First-principles data

monoclinic Sr2ScSbO6 (010) surface, 5.7 Å thick film by HSE12s -> calculated minimum direct band gap 4.327 eV
rhombohedral Br2 C1 Y2 in R-3m, no. 166, sheet, 3 monolayers by r2SCAN+D3(BJ)-ATM -> electron effective mass m* 0.37 m0
tetragonal Bi1 Ga2 Ge1 in I-42d, no. 122 by PBEsol (remark: without LO-TO splitting) -> ω_max(Γ) 237 cm⁻¹
monoclinic ScInGaN3 (scandium indium gallium nitride) in C2, no. 5, neutral Ga vacancy defect (site 1 of 2), 36 atoms per supercell, pure elements as reference by SevenNet-0 (machine-learned potential) -> formation energy E_f 1.93 eV
cubic V6RhCo intermetallic in Pm-3, no. 200 by HSE06 -> D(E) averaged from about 0.4 eV below to about 0.4 eV above EF 0.548 states/eV per atom
Zr4AuIn3 in P4/mmm, (110) surface, 6.6 Å film by r²SCAN -> mean nearest-neighbour (NN) spacing 3.038 Å, slab thickness d between the centres of the outermost atoms 4.717 Å, shortest interatomic contact 2.901 Å
cubic Pd2AgSn intermetallic in Fm-3m, no. 225, (110)-oriented surface, 4.5 Å thick film by rev-vdW-DF2 (remark: doubtful: it includes the strain energy of another functional's geometry) -> surface formation energy 1.02 J/m²
InAl3As3Sb in P3m1, (11-20) surface, 6.2 Å film by HSE06 -> surface formation energy 0.61 J/m²